copper atom replacing aluminum at the Σ3 [1-10](111) symmetric tilt grain boundary in IrAl of CsCl type, one segregated atom for every 0.62 nm² of boundary
functional: GGA-PBEsol
remark: not checked against measurements
E_seg at the most stable segregation site, relative to a substitutional site in bulk IrAl (negative if bound): 0.79 eV

S substituting for Ir at the metastable form of the coincidence interface of IrAl(110) with O-terminated α-quartz SiO2(0001), most compressed Ir site, solute density 1/1.27 nm⁻², coincidence cell 10:6, twist 0°, ε(SiO2) = 1.4%, -0.6%
functional: r²SCAN
remark: not checked against measurements; an idealized interface, with no sites tried inside the SiO2; the partner has distorted; the clean interface may be only metastable; the host has moments that may be an artifact; the solute relaxes over 1 Å off that site
ΔE_seg from a substitutional site in bulk IrAl (negative = attractive): -4.23 eV

substitutional Ir on Al sites at the IrAl(110)/TaN(0001) interface (WC-type TaN, Ta-terminated), TaN strained -0.4% and -4.2% to fit a 9:16 surface-cell match at 5.9°, antisite density one per 1.14 nm²
functional: RPBE
remark: not checked against measurements; an idealized interface, with no sites tried inside the TaN
E_seg at the most stable segregation site, relative to a substitutional site in bulk IrAl (negative if bound): -2.25 eV